First-principles data

fully strained Si0.5Ge0.5 on Si(001), Ge atom (bonded to 1 Si at 2.40 Å and 2 Ge at 2.44 to 2.58 Å; 2.1 Å from the defect's centre; 6.3 Å into the Si0.5Ge0.5 from the interface) at a Si vacancy (charge 0; 4.9 Å into the Si0.5Ge0.5 from the interface) in a stack / HSE06 ΔSCF (remark: atoms' shifts narrowly missed their lab check; one small model of the interface) / shift in the germanium 2p core-electron binding energy from its mean inside the pristine Si0.5Ge0.5 -0.07 eV
amorphous In-Ga mixed oxide with a molar In-to-Ga ratio of 2:1, O atom (bonded to 3 In and 1 Ga at 1.92 to 2.30 Å), defect-free, quenched sample 7 / LAK on r2SCAN geometries (remark: such values missed their lab check; a learned potential made the glass) / ¹⁷O C_Q 3.08 MHz
HI adsorbed on Mo(110) with a precoverage of 12.5 CO nm⁻², 1.12 nm² cell / RPBE//rev-vdW-DF2 (remark: the same calculation in rev-vdW-DF2 missed its lab check on clean surfaces; an adsorbed state may be short-lived; it binds differently on the clean surface) / weakening of adsorption relative to the clean surface (positive if weaker) 0.38 eV
amorphous Ga-Zn mixed oxide with a molar Ga-to-Zn ratio of 2:1, Ga atom (neighbours O at 1.82, 1.84, 1.86 and 1.90 Å; nearest metal Ga at 3.02 Å; 2.58 Å from the defect) at interstitial H (charge +1; as a hydroxyl; nearest metals Ga at 2.4 Å, Zn at 2.5 Å, Ga at 2.5 Å, Ga at 2.6 Å and Zn at 3.3 Å) / r2SCAN (remark: not checked against measurements; a learned potential made the glass; without the cell's charged background, about 0.2 eV higher per unit of positive charge; with the core hole its sign may differ) / initial-state Ga 1s core-level binding energy shift relative to the Ga average in the defect-free film 0.70 eV / initial-state gallium 1s core-electron binding energy minus that of the same atom without the defect 0.61 eV